CsAgPS3 (space group C2/m) | r²SCAN+rVV10 shifted to the HSE06 gap | n(589 nm) at 7° from the a axis: 2.20 | real part of the refractive index for E ∥ b at 589 nm: 2.26 | 589 nm index of refraction with vibration direction nearly normal to (001): 2.27
RbMgScBr6 (space group P-31c) | r²SCAN+rVV10 shifted to the HSE06 gap | n⊥c (λ = 589 nm): 1.81 | refractive index nc at 589 nm: 1.79
Li7FeO5F (space group P1) | r²SCAN+U shifted to the HSE06 gap | principal refractive index at 589 nm (axis inclined 46° to c): 1.90 | n(589 nm) at 18° from the a axis: 2.10 | refractive index for 589 nm light polarised at an angle of 46° to the b-axis: 2.14
Y3AgGeS7 (space group P6_3) | r²SCAN shifted to the HSE06 gap | n⊥c (λ = 589 nm): 2.78 | refractive index nc at 589 nm: 2.75